Simulation summary

r²SCAN ΔSCF on r²SCAN+rVV10 geometries gives an F atom (in F4S, which has no bond to the surface; bonded to S; one of 2 alike) of reacted SF6 (split into F4S (with no bond to the surface) and 2 × F (on Si)) on Si(100)-(2×1) slab with one NH2 at the same end of every dimer in a row and one H at the opposite end (coverage 0.85 per nm²) (remark: not checked against measurements; other products may be lower) an initial-state part of the F 1s shift (relative to F bonded to S in gaseous SF6) of -0.43 eV.

r²SCAN ΔSCF on r²SCAN+rVV10 geometries predicts that an F atom (bonded to Mo; F-Mo 1.85 Å) of intact adsorbed MoF6 on clean GaN(10-10) surface (coverage 1.01 per nm²) (remark: not checked against measurements) has an initial-state part of the F 1s shift (relative to F bonded to Mo in gaseous MoF6) of -1.93 eV.